Calculated properties

DFT (r2SCAN) predicts that Sc3Ir2Ga3 [P-62m] has a ħω_p of 4.01 eV, an RMS Fermi velocity of 5.03 ×10⁵ m/s, a ρ·λ of 16.4 ×10⁻¹⁶ Ω m², a min. plasma freq. of 3.38 eV, a maximum plasma energy ħω_p of 5.04 eV and a figure of merit ρλ along the optimal transport axis of 11.0 ×10⁻¹⁶ Ω m². DFT (r2SCAN) gives Cu2ZnHfS4 [I-42m] a centroid of the occupied S 3p PDOS (E_VBM = 0) of -3.68 eV.